crystal; symmetry; case; method; remark; result
thermal ALD of RhAl on Al/Rh-terminated RhAl(110) from Rh(CH2CHCH2)3, then Al(CH3)2Cl, then H2; -; doses: 10 Pa for 2 s then 100 Pa for 10 s then 100 Pa for 10 s, with 5 s purges; a mean-field microkinetic model on rev-vdW-DF2 (worse than guessing on published processes); "this model missed its lab check; the window may not be saturated; the model has no sink for the precursor's carbon, so any that stays limits growth; the precursor may go on decomposing, so the real window may end far lower; the film may be impure; by-products leave only because the model's crowding weakens their binding; the window has gaps"; bottom of the ALD process temperature window, scan of 50–400 °C 125 °C
ZrSiO4; I41/amd; Al on Si's site next to P on Si's site, charge +1, spin 1/2, about Cs symmetry, nucleus: Zr with 8 O at 2.07 to 2.30 Å, 2.23 Å from the atom with the most spin; DD-PBE0 on HSE06 geometries; "the isotropic part is numerically unsure by about 3 MHz; the isotropic part lacks core polarization"; ⁹¹Zr isotropic hyperfine coupling constant 8.31 MHz
pristine AlN(10-10) surface; -; reaction SiH3(NiPr2) → SiH3* + NiPr2* (dissociative adsorption), 0.93 nm² cell; transition-state theory on HSE06-D3(BJ)//r2SCAN+rVV10; "r2SCAN+rVV10 missed its lab check on barriers; a barrierless path may exist; a lower path may exist"; "log10(k/s⁻¹) from the adsorbed state at 100 °C 5.0; log10(k/s⁻¹) from the adsorbed state at 200 °C 6.6; log10(k/s⁻¹) from the adsorbed state at 300 °C 7.6; log10(k/s⁻¹) from the adsorbed state at 400 °C 8.3"
parallel bilayer of CdI2-type ZnBr2 on ZrSe2 sliding from AbC AbC to AbC BcA stacking; -; sites lettered from the bottom, anions in capitals, strained to a common lattice; DFT (LDA); "not checked against measurements; rough, as the gap is nearly or fully closed; the LDA lacks long-range dispersion"; interlayer binding energy (AbC AbC stacking) 10.30 meV/Å^2